* CdI2-type HfSe₂, (0001)-plane biaxial strain: -3%: rev-vdW-DF2 (remark: without LO-TO splitting) highest zone-center phonon frequency 229 cm⁻¹
* rhombohedral LiO₆Os₂Rb₂ (R3̄, no. 148): LDA computed band gap 0.00 eV